cubic Ca3MgO4 [Pm-3m] | GGA-PBE (remark: doubtful: the cell and its end members may not have kept one structure) | energy of mixing ΔE_mix (reference states: CaO and MgO, both in space group Fm-3m): 101.4 meV per atom